First-principles data

When the acid dissociation [Cu(H2PO4)(H2O)4]⁺ ⇌ [Cu(HPO4)(H2O)4] + H⁺ in water (ligand, in any protonation state: phosphate) is calculated with ωB97M-V/SMD//B3LYP-D4 with 12 explicit outer waters (remark: this method missed its lab check; the method's mean absolute error on like measurements is 1.6 log units), the pKa at 25 °C is -0.1 and the standard Gibbs energy of reaction at 25 °C is -0.7 kJ/mol.
When the reaction Si2H6(g) + H* → SiH3* + SiH4(g) (exchange with a surface group; the molecule's Si atom gives one of its own H atoms to the leaving group, and takes the surface's) at a surface Ge atom on H-covered Ge(110) (1.36 nm² cell) is calculated with r2SCAN+rVV10, the length of the new Si-Ge bond in the product is 2.39 Å and the length of the new Si-H bond in the product is 1.48 Å.
When a Ga atom (neighbours O at 1.85, 1.86, 1.89 and 2.10 Å; nearest metal Ga at 2.86 Å; 1.85 Å from the defect) with the most spin in its sphere at an O vacancy (charge +1; the missing O was bonded to 1 In, 1 Ga and 2 Zn; nearest metals Ga at 1.8 Å, Zn at 2.0 Å, In at 2.3 Å, Zn at 2.6 Å and Ga at 3.5 Å) in reduced-density amorphous InGaZnO4 (ρ = 5.53 g cm⁻³) is calculated with HSE06 on r2SCAN geometries (remark: a learned potential made the glass; this form is never the stable one in HSE06), the net s spin on the atom (in its PAW sphere) is 0.044 electrons, the net p spin on the atom (in its PAW sphere) is 0.043 electrons and the net d spin on the atom (in its PAW sphere) is 0.010 electrons.
We ran harmonic transition-state theory on r2SCAN+rVV10//rev-vdW-DF2 on the surface reaction IrO(chd)(ads) → IrO(ads) + chd(ads) on Ir(111) (chd: 1,3-cyclohexadiene) (remark: the same calculation in rev-vdW-DF2 missed its lab check on barriers) and found that its log10 of the forward rate constant in s⁻¹ (200 °C) is -4.3, its log10 of the forward rate constant in s⁻¹ (300 °C) is -1.4, its log10 of the forward rate constant in s⁻¹ (400 °C) is 0.6 and its log10 of the backward rate constant in s⁻¹ (300 °C, per site at unit coverages) is -6.8.
We ran harmonic transition-state theory on rev-vdW-DF2 on the dissociation of adsorbed Ti(CH3) into adsorbed Ti and adsorbed CH3 on the Al-terminated Al3Ti(110) surface (remark: this method missed its lab check on barriers) and found that its log10 of the forward rate constant in s⁻¹ (200 °C) is 3.3, its log10 of the forward rate constant in s⁻¹ (300 °C) is 5.0, its log10 of the forward rate constant in s⁻¹ (400 °C) is 6.2 and its log10 of the backward rate constant in s⁻¹ (300 °C, per site at unit coverages) is 9.3.
We ran r2SCAN-D4//ωB97X-D3(BJ) on the gas-phase dissociative electron attachment e⁻ + Ir(allyl)2 → Ir(allyl)⁻ + allyl (remark: not checked against measurements) and found that its thermochemical threshold energy at 0 K is 2.77 eV.
When germanium-doped ZrO2 in the polar Pca2_1 phase, Ge on 6.25% of cation sites (ε = +1% (biaxial), (001) film, Zr30Ge2O64 SQS supercell, uniform P reversal, oxygen moving across the cation planes via a Pbcm structure) is calculated with DFT-r2SCAN (remark: the same calculation in r2SCAN+rVV10 missed its lab check; real films switch at far lower fields), the intrinsic coercive field from the path's steepest slope (forward) is 19.4 MV/cm and the intrinsic coercive field from the path's steepest slope (backward) is 19.5 MV/cm.
We ran one-shot HSE06 on r2SCAN+rVV10 orbitals and geometries on a freestanding HfO2 membrane with (-111) faces and 5 cation layers, derived from the monoclinic P21/c polymorph (1 H2O adsorbed on each surface per 44 Å² cell) (remark: not checked against measurements; sensitive to the arrangement of H; the k-mesh can miss a band edge) and found that its ionisation energy (mean of both faces) is 7.20 eV, its electron affinity (mean of both faces) is 1.35 eV and its computed band gap (counting any surface states) is 5.8 eV.
When the SiHOH/Mo(321) adsorption system is calculated with r2SCAN+rVV10//rev-vdW-DF2 (remark: the same calculation in rev-vdW-DF2 missed its lab check; some starts fell apart, so it may be short-lived), the formation energy (against H2O(g), SiH4(g) and H2(g)) is -3.19 eV.
We ran harmonic transition-state theory on rev-vdW-DF2 on the splitting of adsorbed SiH into hydrogen and silicon adatoms on the nickel-terminated (100) face of delta-phase Ni2Si (axes chosen so that b < a < c) (remark: this method missed its lab check on barriers) and found that its log10 of the forward rate constant in s⁻¹ (200 °C) is 11.4, its log10 of the forward rate constant in s⁻¹ (300 °C) is 11.7 and its log10 of the forward rate constant in s⁻¹ (400 °C) is 12.0.
When the reaction O-H* + CoCp(CO)2 → O-Co(CO)2* + CpH (CoCp(CO)2 = dicarbonyl(cyclopentadienyl)cobalt) on amorphous Al2O3 surface with an OH density of 7.2 nm⁻² (at a gas pressure of 10 Pa, in a 1.11 nm² simulation cell) is calculated with transition-state theory on optB88-vdW//r2SCAN+rVV10 (remark: r2SCAN+rVV10 missed its lab check on sticking probabilities; one patch of a glass that a learned potential made; the slab has a lower form), the log10 of the reverse rate constant in s⁻¹ (250 °C) is 7.9 and the log10 of the reaction probability per collision (250 °C) is -8.2.
When the third transition state in the aqueous cleavage of the Si-N bond of Si(CH3)(NH2)2-NHSiH3 (a cluster model of SiCN) by water (3 further explicit waters, in pure water, associative path; at this point: H transfer) is calculated with B3LYP-D4/C-PCM, the Si-N distance (bond to the leaving group) is 2.082 Å and the magnitude of the imaginary frequency is 770 cm-1.
We ran RPBE//rev-vdW-DF2 on an adlayer of cod on Al/Ir-terminated IrAl(110) (1.02 nm² cell, cod: 1,5-cyclooctadiene) (remark: not checked against measurements) and found that its mean adsorption energy per adsorbate (negative if bound) (1.0 per nm²) is -0.12 eV, its mean adsorption energy per adsorbate (negative if bound) (2.0 per nm²) is -0.11 eV and its mean adsorption energy per adsorbate (negative if bound) (2.9 per nm²) is 0.33 eV.
We ran DFT-HSE06 on the complex formed by a germanium-for-silicon substitution and a germanium-for-silicon substitution (Ge_{Si}–Ge_{Si}) in low quartz (SiO2) (charge -1, spin 1/2, about C1 symmetry, nucleus: O with 1 Si at 1.59 Å and 1 Ge at 1.85 Å, 1.85 Å from the atom with the most spin) (remark: this charge is never the stable one) and found that its isotropic ¹⁷O hyperfine coupling a is -131 MHz, its axial ¹⁷O hyperfine coupling b (A∥ = a + 2b) is -25.1 MHz, its quadrupole coupling eQVzz/h of ¹⁷O is -4.64 MHz, its field-gradient asymmetry η is 0.73, its net spin on the atom (in its Voronoi cell) is 0.158 electrons and its net s spin on the atom (in its PAW sphere) is 0.015 electrons.
We ran binary-encounter-Bethe (BEB) theory on Hartree-Fock orbitals with an ωB97M-V threshold on gaseous SiOClBr (name: bromochlorooxosilicon) (remark: not checked against measurements) and found that its total electron-impact ionization cross section at 100 eV is 9.86 Å², its total electron-impact ionization cross section at 200 eV is 7.82 Å², its total electron-impact ionization cross section at 500 eV is 4.57 Å² and its total electron-impact ionization cross section at 1000 eV is 2.76 Å².
When a surface Zr atom (bonded to 6 O; 1.4 Å below the adsorbate-free surface's top heavy atom) beside reacted SiMe3Cl (split into C3H9Si (on O) and Cl (on Zr)) on OH-terminated m-ZrO2(-111) (4.5 bridging OH nm⁻²) (at a coverage of 0.75/nm²) is calculated with r2SCAN on r2SCAN+rVV10 geometries (remark: other products may be lower), the Bader charge of Zr (ground state) is 2.65 e and the Bader charge of Zr (with the core hole, counting its charge) is 2.68 e.
When a hydrogen-for-arsenic substitution (H_{As}) in cubic BAs (space group F-43m) (uncharged defect, hydrogen relaxed away from the ideal site) is calculated with PBEsol (partly with r2SCAN force constants) + T-matrix and Boltzmann transport (remark: the same calculation in r2SCAN missed its lab check; rough, as it's largely extrapolated to long waves; from a small supercell, whose images affect the defect strongly), the lattice thermal conductivity at 300 K (1e21 defects/cm³) is 32.4 W/(m K).
We ran scalar-relativistic LDA on an isolated pair of neutral F and Ba atoms (lowest electronic state found, relative to the separate atoms) (remark: not checked against measurements) and found that its interaction energy (1.8 Å apart) is -5.832 eV.
When the gas-phase reaction InCl(NH2)2 → InCl(NH2) + NH2 is calculated with r2SCAN-D4//PBE0-D3(BJ) (remark: not checked against measurements), the bond dissociation enthalpy at 298 K is 269.6 kJ/mol.
We ran DFT-r2SCAN on Nb-doped β-Ga2O3 (C2/m, 4.17% of Ga sites substituted, 1.6×10²¹ cm⁻³) (neutral dopant in a periodic supercell, site coordinated by 6 O, undoped r2SCAN lattice parameters, C_s site symmetry, without SOC) (remark: not checked against measurements; dopant states pin the Fermi level, so the carrier count is an estimate) and found that its magnetic moment per dopant is 1.66 μB, its magnetic moment on Nb is 1.26 μB and its magnetic moment on Nb's neighbors is 0.02 μB.
When the reaction SiH2Cl* → SiHCl* + H* on Si-terminated TiSi(210) (axes b < c < a) is calculated with RPBE//rev-vdW-DF2, the activation barrier from the adsorbed reactant is 0.32 eV.
When a random distribution of C on the Si sublattice of CoSi (space group P213) (c = 6.2/100 per lattice site, or 12% relative to Si sites only) is calculated with DFT-PBEsol, the shortest distance from C to the nearest C is 2.71 Å, the shortest distance from C to the nearest Si is 2.37 Å, the shortest distance from C to the nearest Co is 1.88 Å, the shortest distance from Si to the nearest Si is 2.57 Å, the shortest distance from Si to the nearest Co is 2.18 Å and the shortest distance from Co to the nearest Co is 2.37 Å.
When the reaction O-H* + AlCl3 → O-AlCl2* + HCl (first ligand exchange) on Si(100)-2×1 surface with one OH and one H per dimer and all OH groups aligned on one side of the row (1.18 nm² supercell) is calculated with r2SCAN+rVV10 (remark: so low a frequency is only rough), the lower bound on the transition state's imaginary frequency is 156 cm-1.
When tetragonal (P4mm) BaTiO3(001) sandwiched between short-circuited V(001) electrodes (17 cation planes thick, ending in BaO, bcc V strained to fit the film, abrupt single-domain model, polarity named as it started, planes counted from the interface that the polarization points away from) is calculated with r2SCAN+rVV10 (remark: not checked against measurements; the electrode is strained by up to 5.9%; the film lost most of its polarization as it relaxed), the mean cation Bader charge in cation plane 13 is 1.56 e, the mean cation Bader charge in cation plane 14 is 2.25 e, the mean cation Bader charge in cation plane 15 is 1.56 e, the mean cation Bader charge in cation plane 16 is 2.21 e and the mean cation Bader charge in cation plane 17 is 1.43 e.
We ran DFT-PBEsol on (Mg, Zr)-codoped w-AlN with Mg on 16.7% and Zr on 16.7% of cation sites ((0001)-oriented film at +3% biaxial strain, single Al32Mg8Zr8N48 special quasirandom structure) (remark: the same calculation in r2SCAN+rVV10 missed its lab check) and found that its optical permittivity perpendicular to c is 5.47 and its optical permittivity along c is 5.82.
We ran CCSD(T)//ωB97X-D3(BJ) on the gas-phase ion-pair formation e⁻ + MgH(NHMe) → Mg(NHMe)⁺ + H⁻ + e⁻ (remark: not checked against measurements) and found that its thermochemical threshold energy at 0 K is 9.26 eV.
We ran r2SCAN+rVV10//rev-vdW-DF2 on cleavage of hydrogen from surface-bound SiH3Cl, with SiH2Cl and H both staying adsorbed, on Mo3Si(110) terminated by silicon (remark: the same calculation in rev-vdW-DF2 missed its lab check; the top lies below the separated reactants or products) and found that its activation barrier from the adsorbed reactant is 0.21 eV and its energy of the transition state relative to the gas-phase reactant is -1.48 eV.
When LiPd (space group P-6m2) ((10-10)-oriented single crystal, current direction [-12-10], completely diffuse boundary scattering at the surfaces) is calculated with r2SCAN + a Boltzmann size-effect model (remark: not checked against measurements; its bulk resistivity comes from a calculation that missed its lab check), the square-wire resistivity at 295 K (5 nm wide) is 10.2 μΩ cm, the square-wire resistivity at 295 K (10 nm wide) is 6.52 μΩ cm and the square-wire resistivity at 295 K (20 nm wide) is 4.56 μΩ cm.
We ran transition-state theory on r2SCAN+rVV10 on the reaction Al-O + NH3 → Al-NH2 + H-O of one molecule with one Al-O bond in glassy HfAl2O5 (one representative bond, d(Al–O) = 1.85 Å, forming ∠Al–O–Al = 100° and 131°, attacked Al bound to 5 O, leaving O to 3 Al) (remark: not checked against measurements; a learned potential made the glass; other bonds change too; the search is unsure in glasses with a metal; includes the molecule's move from another atom, where it may react more easily; rough, as the saddle's unstable mode wasn't resolved; no tunnelling or back reaction) and found that its log10 of the rate constant in s⁻¹ (once the molecule is beside the bond, 400 °C) is -0.3 and its log10 of the rate constant in s⁻¹ (once the molecule is beside the bond, 900 °C) is 5.6.
When the reaction [C6H5S]* + Mo(CO)6 → [C6H5S]Mo(CO)5* + CO at a full inhibitor layer of benzenethiol (bound by PhSH + NH2* → C6H5S* + NH3; 3.4 per nm²), less one molecule per cell, on amorphous Si3N4 with 4.3×10¹⁴ cm⁻² NH2 and 4.3×10¹⁴ cm⁻² NH (1.16 nm² supercell) is calculated with HSE06-D3(BJ)//r2SCAN+rVV10 (remark: not checked against measurements; from a constrained structure, not a true saddle; its edge-sharing tetrahedra may be unusually reactive; one patch of a glass that a learned potential made; the slab has a lower form), the transition-state energy (relative to the separated reactants) is 1.78 eV and the activation barrier (from the adsorbed state) is 2.34 eV.
We ran PBE0-D3(BJ)//ωB97X-D3(BJ) on the gas-phase dissociative electron attachment e⁻ + HfCpCl → HfCl + Cp⁻ (remark: not checked against measurements; a ground state's spin is unsure) and found that its thermochemical threshold energy at 0 K is 2.96 eV.
We ran r2SCAN on HSE06 geometries on a titanium vacancy defect (Vac_{Ti}) in rutile (TiO2) (charge -3, spin 1/2, about C1 symmetry, nucleus: Ti with 6 O at 1.87 to 2.03 Å, 1.99 Å from the atom with the most spin) (remark: this charge is never the stable one) and found that its quadrupole coupling eQVzz/h of ⁴⁷Ti is 19.6 MHz and its net spin on the atom (in its Voronoi cell) is -0.033 electrons.